CsCdAl3Sn2Ge6Te4 (R-3m) by HSE06 hybrid DFT -> computed bandgap 0.94 eV
KHf2Ta6C4Se8 (P-3m1) by r2SCAN meta-GGA -> magnetic moment 0.00 μB/atom
Ac3GaO (Pm-3m), (110) surface by r2SCAN meta-GGA -> work function φ 2.60 eV
AuRhS2 (R3m, #160) by HSE06 hybrid DFT -> computed bandgap 1.28 eV
ZrZnGe (Pnma, #62), (0 1 2)-oriented surface by r2SCAN meta-GGA -> work function φ 4.21 eV
Mn3CoAs4 (P-3m1, #164), (10-11)-oriented surface by r2SCAN meta-GGA -> surface formation energy 0.96 J m-2
LiHg2AlO4 (Pc, #7) by HSE06 hybrid DFT -> computed bandgap 3.09 eV
ZrGaAlSi (I-4m2, #119) by r2SCAN meta-GGA -> magnetic moment 0.00 μB/atom
Ba2Nb2O7 (Cmc21), (010) surface by DFT (PBEsol) -> ionisation energy 6.94 eV
Li2CaNi3O8 (P4_332, #212) by HSE06 hybrid DFT -> computed bandgap 2.95 eV
In7P5Te3 (R3m, #160), (10-17)-oriented surface by r²SCAN+rVV10 (remark: may be polar) -> surface formation energy 0.78 J m-2
HfMnHg (P4/nmm, #129) by r2SCAN meta-GGA -> enthalpy of formation -0.07 eV per atom
Ac3Si6N11 (P-421m) by r2SCAN meta-GGA -> atomic volume 13.1 Å³/atom
Pd2GeP (Pmc21) by r2SCAN meta-GGA -> crystallographic density Dx 8.34 g/cm³, decomposition energy ΔEd (compound minus competing phases) 148 meV/atom, E_coh per atom 4.20 eV per atom, D(EF) 0.43 per eV per atom
B2 PdCu (Pm-3m, #221), (1 1 0)-oriented surface by r2SCAN meta-GGA -> surface formation energy 1.64 J m-2
In6S7 (P21/m), interstitial H by the study of a defect (r²SCAN, against HSE06's band edges, with one trapped carrier's self-interaction removed) -> E_f(defect) at EF = (EV + EC)/2 for the most favorable chemical potentials 1.35 eV